Simulation summary

crystal, symmetry, theory, remark, bulk over shear modulus, longitudinal sound speed [km/s], transverse sound speed [km/s], mean sound speed [km/s], Debye temperature [K], minimum lattice thermal conductivity [W/(m K)], observed
Zr3Al2 intermetallic, P4/mbm, r²SCAN, "metallic, and in good metals electrons carry most of the heat", 1.53, 6.28, 3.71, 4.11, 447, 1.0, -
LiFeGe2O6, C2/c, r2SCAN+U, -, 1.75, 5.91, 3.37, 3.74, 502, 1.4, -
Hf(SeO3)2, R3, r2SCAN+rVV10, -, 1.41, 3.30, 2.00, 2.21, 265, 0.66, -
NaBa3SbO6, R-3c, r²SCAN, -, 2.07, 5.00, 2.71, 3.03, 353, 0.89, -
dysprosium iron phosphide Dy2Fe12P7, Pm, r²SCAN, "metallic, and in good metals electrons carry most of the heat", 1.65, 5.51, 3.19, 3.54, 450, 1.2, -
CaPtCuAl5 intermetallic, Imm2, r²SCAN, "metallic, and in good metals electrons carry most of the heat", 1.64, 5.75, 3.34, 3.70, 423, 1.0, -
GeBr2, P2_1/c, r2SCAN+rVV10, -, 1.71, 2.38, 1.37, 1.52, 146, 0.30, -
C6H12Br2N4NiO2, P2_1/c, r2SCAN+rVV10, -, 2.61, 3.27, 1.65, 1.85, 248, 0.74, -
calcium tantalum nitride Ca2TaN3, Cmc2_1, r²SCAN, -, 2.34, 5.38, 2.80, 3.14, 369, 0.95, -
calcium ruthenium rhodium germanide CaRuRhGe2, I-4m2, r²SCAN, "metallic, and in good metals electrons carry most of the heat", 1.89, 5.18, 2.89, 3.21, 365, 0.89, -
ε-Ag2V4O11, C2/m, r²SCAN, -, 2.63, 5.28, 2.65, 2.97, 387, 1.1, -
Au3Zn, I41/acd, r²SCAN, "metallic, and in good metals electrons carry most of the heat", 4.58, 3.37, 1.39, 1.57, 183, 0.52, -
magnesium zirconium indium nitride MgZr4InN2, P-6m2, r²SCAN, "metallic, and in good metals electrons carry most of the heat", 1.62, 5.93, 3.45, 3.83, 437, 1.0, -
Y(CN2)F, Cmcm, r²SCAN, -, 1.68, 6.24, 3.60, 3.99, 523, 1.4, -
hafnium niobium boride Hf2NbB2, P4/mbm, r²SCAN, "metallic, and in good metals electrons carry most of the heat", 1.55, 5.60, 3.29, 3.65, 452, 1.2, -
La2ZnGa intermetallic, P4/mmm, r²SCAN, "metallic, and in good metals electrons carry most of the heat", 1.98, 3.63, 1.99, 2.22, 221, 0.47, -
BaCu(SeO4)2, P-1, r²SCAN, -, 1.88, 4.21, 2.35, 2.61, 324, 0.86, -
MnCo5Ga2 intermetallic, I4/mmm, r²SCAN, "metallic, and in good metals electrons carry most of the heat", 1.97, 6.04, 3.32, 3.71, 487, 1.4, -
potassium actinium titanium oxide K2Ac2Ti3O10, I4/mmm, r²SCAN, -, 1.96, 5.67, 3.13, 3.48, 435, 1.2, -
CuNb3O8, P21/c, r²SCAN, -, 2.56, 6.17, 3.13, 3.50, 461, 1.4, -
KY3F10, Fm-3m, r²SCAN, -, 2.04, 6.03, 3.28, 3.66, 455, 1.2, -
Sc3PtGa2AlGe2, Amm2, r²SCAN, "metallic, and in good metals electrons carry most of the heat", 1.81, 5.28, 2.98, 3.32, 381, 0.93, -
HfNbCAs, P6_3mc, r²SCAN, "metallic, and in good metals electrons carry most of the heat", 1.49, 6.17, 3.67, 4.07, 491, 1.2, -
Cr3Si, Pm-3n, r²SCAN, -, 0.92, 7.35, 4.90, 5.36, 707, 1.9, "Cr3Si (Pm-3n): Debye temperature = 439 K (film, from parallel-resistor fit to resistivity curve, Bloch-Grüneisen resistivity fit)"